## Zr3PdPt2Zn3In3 (Imm2, #44), at 10 GPa
DFT (r2SCAN) results
lattice constant a: 4.563 Å
lattice constant b: 13.69 Å
lattice constant c: 6.439 Å
density: 10.82 g/cm³
mean distance to the nearest neighbour: 2.771 Å
shortest distance from Zn to its first shell of neighbours: 2.748 Å

## AuBiS2 (R-3m, #166), -0.75% biaxial strain in the (0001) plane
DFT (r2SCAN) results
lattice constant a: 4.187 Å
lattice constant c: 22.38 Å
density: 6.892 g/cm³
mean distance to the nearest neighbour: 2.409 Å
shortest distance from Bi to its first shell of neighbours: 2.824 Å
longest distance from Bi to its first shell of neighbours: 2.824 Å

## BeZn5SSe5 (Pm, #6), at 0.5 GPa
DFT (r2SCAN) results
lattice constant a: 6.762 Å
lattice constant b: 3.908 Å
lattice constant c: 9.581 Å
density: 5.004 g/cm³
mean distance to the nearest neighbour: 2.342 Å
shortest distance from Be to its first shell of neighbours: 2.160 Å

## Ba3IrO6 (C2/m, #12)
DFT (r2SCAN) results
remark: not the ground state
lattice constant a: 10.49 Å
lattice constant b: 6.073 Å
lattice constant c: 6.325 Å
density: 6.914 g/cm³
mean distance to the nearest neighbour: 2.150 Å
β of the conventional cell: 123.4 °